DFT results

r2SCAN+D4+SOC predicts that the (010) surface of GaAlAsSb [Pmm2] (10.5 Å film) (remark: doubtful: it includes the strain energy of another functional's geometry) has a surface energy σ of 0.77 J/m². MS0 gives a (110) slab of B2 Hf2 In1 [Cmmm] (9.1 Å film) (remark: doubtful: it includes the strain energy of another functional's geometry) a surface energy σ of 2.31 J/m². HSE06 hybrid DFT gives a (010) slab of Ca2 Ge1 Rh1 Sn1 [C2/m] (4.4 Å film) (remark: doubtful: it includes the strain energy of another functional's geometry) a surface energy σ of 1.03 J/m². r2SCAN meta-GGA gives a (101̄0) slab of thallous bromide [P6₃/mmc] (11.6 Å film) a surface energy σ of 0.13 J/m².